Simulation summary

We ran HSE06 on the point defect Zn_{Mg} in cubic Ba1 In1 Mg1 Sr1 (F-43m) (on 1 of 8 sublattice sites) and found that its density of states within about 0.4 eV of the Fermi level is 0.690 states/eV per atom. We ran GW (G0W0@r²SCAN) on the point defect As_{O} (4-fold site) in rhombohedral Bi3 In1 O6 (R-3) (on 1 of 24 sublattice sites) and found that its calculated gap between filled and empty levels is 1.255 eV. We ran DD-RSH-CAM on the point defect Te_{Se} (4-fold site) in tetragonal Na1 Se2 (I-42d) (on 1 of 32 sublattice sites) and found that its calculated widest gap near the Fermi level is 2.447 eV and its calculated gap between filled and empty levels is 2.447 eV. We ran r²SCAN+SOC on the point defect Au_{Rh} (site 2 of 2) in monoclinic Nb1 Rh1 (P2/m) (on 1 of 12 sublattice sites) and found that its density of states within about 0.4 eV of the Fermi level is 0.868 states/eV per atom. When monoclinic Ge1 N2 Sr6 (C2/m) is calculated with rev-vdW-DF2 (remark: doubtful: it includes the strain energy of another functional's geometry), the energy of formation is -0.56 eV/atom. When the point defect Fe_{Ni} in cubic Au1 Ho1 Ni4 (F-43m) (dopant: Fe, 25%) is calculated with PBEsol+DMFT, the largest lasting moment of a d shell in the paramagnet is 2.431 μB and the largest instantaneous moment of a d shell is 2.659 μB. We ran sX-LDA on the point defect Li_{Au} (site 2 of 2) in hexagonal Ag1 Au6 Mg1 (P-6m2) (on 1 of 18 sublattice sites) and found that its density of states within about 0.4 eV of the Fermi level is 0.221 states/eV per atom. We ran r²SCAN on orthorhombic Au1 Ga3 V12 (Pmmm) and found that its lattice constant a is 4.765 Å, its lattice constant b is 4.783 Å and its lattice constant c is 9.557 Å. We ran HSE06 on scheelite-type CsTcO4 (I41/a) and found that its volume is 22.0 Å³/atom. We ran HISS+SOC on the (10-10) hexagonal Pd2 Sc3 Zn3 surface (P-62m) (6.0 Å thick) and found that its calculated band gap is 0.00 eV. When rhombohedral Hf1 O3 Zn1 (R-3) is calculated with PBEsol, the mean electronic relative permittivity is 4.694, the long-wavelength refractive index (mean over directions) is 2.167 and the birefringence (extraordinary less ordinary index) is -0.125. We ran HSE06 on CrNi3Mo4B4 (Aem2) and found that its calculated band gap is 0.00 eV. When the (100) surface of KBH4 (P42/nmc) (7.0 Å film) is calculated with HISS, the calculated smallest direct gap is 6.830 eV. We ran HSE03 on δ-MoN (P63mc) and found that its density of states within about 0.4 eV of the Fermi level is 0.292 states/eV per atom. When cubic Ge1 Pt1 Sr1 (P2_13) is calculated with PET-MAD-S 1.6 (machine-learned potential), the volume is 24.4 Å³/atom. We ran BEEF-vdW on the point defect V_{Au}[0] (13-fold site) in triclinic Al2 Au8 Mg1 (P-1) (supercell size: 33 atoms) and found that its density of states within about 0.4 eV of the Fermi level is 0.263 states/eV per atom. We ran HSE12s on the (100) tetragonal Mn1 Ni2 Zn1 surface (I4/mmm) (7.5 Å thick) (remark: doubtful: the cells may be in different spin or electronic states, so their differences needn't come from the stated change) and found that its density of states within about 0.2 eV of the Fermi level is 0.281 states/eV per atom and its spin polarisation near the Fermi level is -20.19 %. When tetragonal Pd2 Sc2 Sn1 (P4/mbm) is calculated with SCAN+rVV10, the density of states within about 0.4 eV of the Fermi level is 0.471 states/eV per atom. When a sheet of VSiTe (P4/nmm) (3 layers) is calculated with PBEsol+DMFT, the largest lasting moment of a d shell in the paramagnet is 0.334 μB, the largest instantaneous moment of a d shell is 1.899 μB and the mass enhancement of the quasiparticles is 1.320. We ran PBEsol on a neutral O interstitial in PbFe2HfO6 (Amm2) (30-atom cell) (remark: not the ground state) and found that its net spin moment of the cell is 30 μB and its largest spin moment on one atom is 3.666 μB. We ran HSE06 on the (110) cubic F6 Na1 Rb2 Ru1 surface (Fm-3m) (12.0 Å thick) and found that its net moment is 0.10 μB/atom. We ran r²SCAN on the (11-20) hexagonal Cl1 H1 Ni1 O1 surface (P6_3mc) (8.3 Å thick) and found that its largest spin moment on one atom is 1.658 μB. We ran r²SCAN+rVV10 on the point defect Bi_{Li} (site 2 of 2) in Föppl-structure LiO (on 1 of 16 sublattice sites) and found that its substitution energy is 0.78 eV. When monoclinic Al23 Ga1 Hf9 Sc3 (Cm) is calculated with PBEsol, the density of states within about 0.4 eV of the Fermi level is 0.369 states/eV per atom.